DFT results

Ge2PbC3 in #156, uniaxially strained by -2.25% along [0001], zero transverse strain by TPSS => DOS near EF (about ±0.2 eV) 0.134 states/eV per atom
PtCd2 in #225 by GGA-PBEsol => DOS near EF (about ±0.2 eV) 0.313 states/eV per atom, mean Fermi velocity ⟨vF⟩ 10.49 10⁵ m/s, Hill shear modulus 15.12 GPa, aggregate Young's modulus Y (VRH) 43.17 GPa, elastic stiffness constant C11 118.9 GPa, elastic stiffness constant C12 88.87 GPa
WC-type MoN by r²SCAN => DOS near EF (about ±0.2 eV) 0.525 states/eV per atom, mean Fermi velocity ⟨vF⟩ 6.483 10⁵ m/s
TiSSe, 2D sheet, uniaxial strain εyy = +3%, y in-plane and ⊥ shortest lattice vector by r²SCAN => DOS near EF (about ±0.2 eV) 0.090 states/eV per atom, E(ε) − E(0) 5.806 meV/atom, uniaxial membrane stress (negative in compression) 2.054 N/m
CSi7 in Amm2 by GFN1-xTB (tight binding) => DOS near EF (about ±0.2 eV) 0.130 states/eV per atom
MnHfSi in #194 by WC (remark: doubtful) => DOS near EF (about ±0.2 eV) 1.056 states/eV per atom
In2O3 in #115 by GGA-PBE (remark: doubtful) => DOS near EF (about ±0.2 eV) 0.127 states/eV per atom
RuRhTi2 in #123, in the unit cell of RuRhAl2 by PW91 => DOS near EF (about ±0.2 eV) 0.732 states/eV per atom, mean Fermi velocity ⟨vF⟩ 4.206 10⁵ m/s
TaHfSe4 in #10 by LDA => DOS near EF (about ±0.2 eV) 0.371 states/eV per atom
Mg2Pb in Fm-3m, -0.75% biaxial strain in the (001) plane by GGA-PBE (remark: doubtful: the k-mesh, or the interpolation on it, may be too coarse) => DOS near EF (about ±0.2 eV) 0.110 states/eV per atom
TiNbN2 in #166 by LAK => DOS near EF (about ±0.2 eV) 0.415 states/eV per atom, mean Fermi velocity ⟨vF⟩ 7.251 10⁵ m/s
L12 Ni3Mn in #221 by MS2 => DOS near EF (about ±0.2 eV) 0.474 states/eV per atom, mean Fermi velocity ⟨vF⟩ 4.552 10⁵ m/s, spin polarization near the Fermi level 13.66 %, largest local spin magnetic moment μ_spin 3.455 μ_B; vs experiment: ordered moment = 3.18 μB (Cu3Au type, ordered, for Mn, 298 K, neutron diffraction)
HfZrTiN3 in P3m1, -1.5% biaxial strain in the (0001) plane by WC => DOS near EF (about ±0.2 eV) 0.325 states/eV per atom
Mn2Cu3 in C2/m by GGA-PBEsol => DOS near EF (about ±0.2 eV) 0.744 states/eV per atom, spin polarization near the Fermi level -27.11 %, largest local spin magnetic moment μ_spin 3.030 μ_B
PtNi3Ge4 in #6 by r²SCAN => DOS near EF (about ±0.2 eV) 0.285 states/eV per atom
ordered W0.5Mo0.5 in #67, (001) biaxial strain, ε = -0.8% by GGA-PBEsol => DOS near EF (about ±0.2 eV) 0.547 states/eV per atom, average in-plane normal stress (+ tensile, − compressive) -4.213 GPa